Computed values

RbHfAsS in No. 129 was studied in DFT-HSE06, where its calculated band gap equals 0.35 eV.
Ba5Sr2O5(O2)2 in No. 139 was studied in HSEsol, where its calculated band gap equals 3.15 eV.